Computed values

Ni3CuGe6 in I4/mmm by DFT-r2SCAN -> magnetization M 0.00 μB per atom